First-principles data

crystal; space group; case; functional; surface energy [J/m2]
Lu2Si2O7 (1 1 0); C2/m; 5.3 Å thick; PBEsol; 1.18